MoBr adsorbed on the Si-terminated (10-11) surface of hexagonal MoSi2 | optB88-vdW//rev-vdW-DF2 (remark: the same calculation in rev-vdW-DF2 missed its lab check) | formation energy (against Mo(s), HBr(g) and H2(g)) -1.21 eV
oxygen interstitial near the heterointerface of an amorphous HfO2 film on amorphous Al2O3, 0.3 Å into the amorphous Al2O3 from interface 2, bonded to 2 Al + 1 Hf at charge 0, bonded to 2 Al + 1 Hf at charge -2, Fermi level at the VBM of amorphous HfO2, against O2 molecules | HSE06 (remark: one site in one model; not checked against measurements) | formation energy (charge 0) 0.35 eV | formation energy (charge -1) 2.89 eV
SiH3SiH2SiH2 adsorbed on Cl-precovered (9.1 nm⁻²) Si-terminated NbSi2(10-12), slab area 1.53 × 10⁻¹⁴ cm² per cell | r²SCAN+rVV10//rev-vdW-DF2 (remark: the same calculation in rev-vdW-DF2 missed its lab check on clean surfaces; the surface itself rearranges; the layer rearranges into a higher form than its reference, and a lower one may exist; the layer has a lower arrangement that the search missed; the search may have missed a lower arrangement of the layer; may include a further rebuilding of the surface) | formation energy (against SiH4(g) and H2(g)) -0.82 eV
N vacancy near the SiO2/Al0.25Ga0.75N interface, polar faces of Al0.25Ga0.75N, 3.9 Å into the Al0.25Ga0.75N from interface 1, the metal face, (0001), of Al0.25Ga0.75N against SiO2, at a site bonded to 2 Al + 2 Ga, Fermi level at the VBM of Al0.25Ga0.75N, against N2 molecules | r2SCAN (remark: one site in one model; includes a wider rearrangement of the stack; not converged with the cell's size; an unsure charge correction; not checked against measurements) | formation energy (charge +3) 2.24 eV
Rh(CH2CHCH2)2(CH2CHCH) adsorbed on Rh(100) | optB88-vdW//rev-vdW-DF2 (remark: the same calculation in rev-vdW-DF2 missed its lab check; a bond is so stretched that an adsorbate may be little more than its pieces; some starts fell apart, so it may be short-lived) | formation energy (against Rh(s), CH4(g) and H2(g)) 6.31 eV
near-interfacial H_i defect in the a-Al2O3/single-layer MoS2 heterostructure, 6.5 Å into the amorphous Al2O3 from interface 1, bonded to 1 O at charge +1, bonded to 2 Al at charge -1, Fermi level at the VBM of monolayer MoS2, against H2 molecules | r²SCAN+rVV10 (remark: one site in one model; not checked against measurements) | formation energy (charge +1) -1.50 eV
As vacancy near the interface of Al2O3 on As-terminated GaAs(001), 6.5 Å into the GaAs from interface 1, the upper As-terminated (001) face of GaAs against Al2O3, at a site bonded to 4 Ga, Fermi level at the VBM of GaAs, against grey As | r2SCAN (remark: one site in one model; the defect moves or rebonds away from this site; not converged with the cell's size; not checked against measurements) | formation energy (charge -2) 4.69 eV | formation energy (charge -3) 5.04 eV
H interstitial near where Al2SiO5 meets the (0001) face of GaN, 0.3 Å into the GaN from interface 2, the N face, (000-1), of GaN against Al2SiO5, bonded to 1 N at charge +1, bonded to 1 Si at charge -1, Fermi level at the VBM of GaN, against H2 molecules | HSE06 (remark: one site in one model; the H stays a proton, with its electrons on the stack's own atoms; not checked against measurements) | formation energy (charge 0) 1.73 eV
AlH(Me-amd) adsorbed on Al/Cu-terminated θ-CuAl2(101), Me-amd: N,N'-dimethylacetamidinate | r²SCAN+rVV10//rev-vdW-DF2 (remark: the same calculation in rev-vdW-DF2 missed its lab check) | formation energy (against Al(s), CH4(g), NH3(g) and H2(g)) 2.95 eV
SiHI2 adsorbate on the CoSi(100) slab with mixed Co–Si termination and a pre-existing Cl adlayer of 8.5 atoms/nm², slab area 1.17 × 10⁻¹⁴ cm² per cell | optB88-vdW//rev-vdW-DF2 (remark: the same calculation in rev-vdW-DF2 missed its lab check on clean surfaces; the surface itself rearranges; the layer rearranges into a higher form than its reference, and a lower one may exist) | formation energy (against HI(g), SiH4(g) and H2(g)) -0.33 eV | change in adsorption energy from the clean surface (positive if weaker) 3.33 eV
Mo(CH2CHCHCH2)(CH2CHCCH2)(ads) on O-precovered Mo(110) with an O areal density of 8.0 × 10^14 cm⁻², slab area 1.12 × 10⁻¹⁴ cm² per cell | RPBE//rev-vdW-DF2 (remark: the same calculation in rev-vdW-DF2 missed its lab check on clean surfaces; the layer rearranges into a higher form than its reference, and a lower one may exist) | formation energy (against Mo(s), CH4(g) and H2(g)) 10.83 eV
cyclo[C(CH3)CH2CH2CH2CH2] adsorbed on Hf/N-terminated HfN(100) | RPBE//rev-vdW-DF2 (remark: the same calculation in rev-vdW-DF2 missed its lab check) | formation energy (against CH4(g) and H2(g)) 5.59 eV
N on O's site near the interface of amorphous Al2O3 on amorphous InGa3Zn2O8, 1.2 Å into the amorphous Al2O3 from interface 1, at a site bonded to 2 Al + 1 Ga, Fermi level at the VBM of amorphous InGa3Zn2O8, against N2 molecules and O2 molecules | HSE06 (remark: one site in one model; includes a wider rearrangement of the stack; not converged with the cell's size; an unsure charge correction; not checked against measurements) | formation energy (charge +4) -1.47 eV
oxygen vacancy near the interface of germanium (001) with Al2O3, 0.4 Å into the amorphous Al2O3 from interface 1, the upper (001) face of Ge against Al2O3, at a site bonded to 1 Al + 2 Ge, Fermi level at the VBM of Ge, against O2 molecules | HSE06 (remark: one site in one model; not converged with the cell's size; not checked against measurements) | formation energy (charge 0) 3.05 eV
interstitial O in amorphous In-Ga-Zn oxide (In:Ga:Zn = 2:3:1), at a site where it rests at charge 0 as a peroxide ion, with O bonded to Ga at 2.09 Å, In at 2.26 Å, In at 2.42 Å, and O bonded to In at 2.18 Å, In at 2.28 Å, Fermi level at the conduction band minimum, against ½O2 | DD-PBE0 (remark: a learned potential made the glass; not checked against measurements, and a related check on crystals missed; one site in one model; includes a lasting rearrangement of the glass) | formation energy (charge -2) -2.44 eV
Rh(C2H4)2 adsorbed on the mixed aluminum/rhodium-terminated (110) face of RhAl already carrying 11.9 aluminum adatoms per square nanometer, slab area 1.01 × 10⁻¹⁴ cm² per cell | RPBE//rev-vdW-DF2 (remark: the same calculation in rev-vdW-DF2 missed its lab check on clean surfaces) | formation energy (against Rh(s), CH4(g) and H2(g)) 3.19 eV | change in adsorption energy from the clean surface (positive if weaker) -1.13 eV
Al(EtCp)(CH3) adsorbed on Al-terminated Ni2Al3(10-11) | r²SCAN+rVV10//rev-vdW-DF2 (remark: the same calculation in rev-vdW-DF2 missed its lab check; an adsorbate's ring lies on the surface, and has nearly left its metal) | formation energy (against Al(s), CH4(g) and H2(g)) 7.17 eV
NH2 adsorbate on the Ir(211) slab with a pre-existing adlayer of 1.6 Cp rings/nm², slab area 1.82 × 10⁻¹⁴ cm² per cell | RPBE//rev-vdW-DF2 (remark: the same calculation in rev-vdW-DF2 missed its lab check on clean surfaces) | formation energy (against NH3(g) and H2(g)) -0.61 eV
O interstitial in amorphous In-Ga-O (In:Ga = 1:1), site where the defect resides as a peroxide in charge state 0, first O coordinated by In (2.26, 2.31, 2.41 Å), second O by In (2.16, 2.30 Å), Fermi level at the conduction band minimum, relative to ½O2 | DD-PBE0 (remark: a learned potential made the glass; not checked against measurements, and a related check on crystals missed; one site in one model) | formation energy (charge 0) 1.05 eV | formation energy (charge -2) -1.94 eV
Ni(tmeda) adsorbed on Si-terminated NiSi2(111) precovered with 5.2 Cl per nm², 1.15 nm² cell, tmeda: tetramethylethylenediamine | r²SCAN+rVV10//rev-vdW-DF2 (remark: the same calculation in rev-vdW-DF2 missed its lab check on clean surfaces) | formation energy (against Ni(s), CH4(g), NH3(g) and H2(g)) 4.31 eV | change in adsorption energy from the clean surface (positive if weaker) -0.07 eV
RuO(cymene) adsorbed on Ru(10-15) precovered with 8.9 O per nm², 1.69 nm² cell, cymene: p-cymene | rev-vdW-DF2 (remark: this method missed its lab check on clean surfaces; the layer rearranges into a higher form than its reference, and a lower one may exist; the layer has a lower arrangement that the search missed; the search may have missed a lower arrangement of the layer) | formation energy (against Ru(s), CH4(g), H2O(g) and H2(g)) 7.27 eV
oxygen vacancy near the interface of germanium (001) with HfO2, 0.2 Å into the amorphous HfO2 from interface 2, the lower (001) face of Ge against HfO2, at a site bonded to 2 Ge + 1 Hf, Fermi level at the VBM of Ge, against O2 molecules | r2SCAN (remark: one site in one model; includes a wider rearrangement of the stack; the carrier is trapped on other atoms nearby; not checked against measurements) | formation energy (charge +1) 3.60 eV
CHCHCCH adsorbed on the Al-terminated NiAl(100) surface | r²SCAN+rVV10//rev-vdW-DF2 (remark: the same calculation in rev-vdW-DF2 missed its lab check) | formation energy (against CH4(g) and H2(g)) 4.25 eV
In on P's site near the interface of Al2O3 on In-terminated InP(001), 7.8 Å into the InP from interface 2, the lower cation-terminated (001) face of InP against Al2O3, at a site bonded to 4 In, Fermi level at the VBM of InP, against tetragonal In and black P | HSE06 (remark: one site in one model; includes a wider rearrangement of the stack; its depth differs with its charge; a hybrid's energy for a metal is a doubtful reference; not checked against measurements) | formation energy (charge +4) 1.67 eV